Calculated properties

crystal	system	theory	remark	distance between the attacked Hf and the leaving O [Å]	Hf(attacked)–N(molecule) distance [Å]	distance between the N of the molecule and the transferred H [Å]	leaving O–transferred H separation [Å]
Hf₂Si₂O₅N₂ in the amorphous state	reaction Hf-O + NH3 → Hf-NH2 + H-O of one molecule with one Hf-O bond, at one 1.96 Å Hf–O bond picked for a low product, with the attacked Hf bonded to 6 O, and the leaving O to 2 Hf at 147° to the bond, with the molecule next to it before reaction	r²SCAN+rVV10	a learned potential made the glass; other bonds change too	1.95	3.64	1.03	3.77